Simulation summary

crystal  symmetry  system  functional  result
WB2  R-3m  -  HSE06 hybrid DFT  C33 988.0 GPa; C44 315.2 GPa; Voigt-Reuss-Hill Poisson ratio ν_VRH 0.188; longitudinal wave velocity of the polycrystalline aggregate 7.538 km s⁻¹; transverse wave speed cT in a polycrystalline solid 4.674 km s⁻¹; elastic-constant Debye temperature TD 725.6 K
B4Al2PSb5  P3m1  -  PET-OMAD-S (machine-learned potential)  enthalpy of formation 0.22 eV/atom
Co3Pt  I4/mmm  uniaxial strain ∥ [001]: -3%  DFT (PBEsol)  cell parameter a 3.649 Å; unit-cell parameter c 13.97 Å; ρ 13.28 g cm⁻³; average nearest-neighbor distance ⟨dNN⟩ 2.524 Å; d_min(Co–first shell) 2.524 Å; longest Co bond length in the first coordination shell 2.580 Å
BaHfSb2O8  C2/m  constrained to the BaHfAs2O8 lattice  r2SCAN0  calculated minimum direct band gap 5.412 eV
Pt5Ga3  Pbam  -  DFT (PBEsol)  elastic-constant Debye temperature TD 247.5 K
CaIn2Sb  P4/mmm  pressure: 3 GPa  mBEEF  V/N 25.1 Å³/atom
NbCo2NiSi5  P3m1  uniaxial strain ∥ [1-100]: +1.5%  DFT-LDA  calculated band gap 0.00 eV
Mg2HgSSe2  Cmc21  constrained to the Cd2HgSSe2 lattice  r2SCAN meta-GGA  electron band mass 0.21 m0
CoPt6Sn  P4/mmm  -  PBEsol+SOC  electronic density of states near the Fermi level (within about 0.2 eV) 1.062 states/eV per atom; highest spin magnetic moment among all atomic sites 2.118 μ_B; maximum absolute m_orb over all atomic sites 0.059 μ_B
Bi2TeO6  Cmce  -3% biaxial strain in the (100) plane  r2SCAN50  calculated band gap 5.87 eV
Al7Ni5  Pmm2  -  HSE12s  calculated band gap 0.00 eV
AlMo5  Cmmm  -1.5% biaxial strain in the (010) plane  HSEsol  electronic density of states near the Fermi level (within about 0.2 eV) 0.595 states/eV per atom; strain energy per atom 7.619 meV atom⁻¹; half-trace of the in-plane stress tensor (compression negative) -5.574 GPa